DFT results

Formula, Symmetry, Theory, Electronic density of states near the Fermi level (within about 0.2 eV) [states/eV per atom], Average Fermi velocity [10⁵ m/s], Arithmetic mean of the Voigt and Reuss shear moduli [GPa], Aggregate Young's modulus Y (VRH) [GPa], C11 [GPa], C12 [GPa]
TiZnAl2, I4/mmm, DFT-PBEsol, 0.826, 3.745, 69.84, 172.6, 170.1, 102.8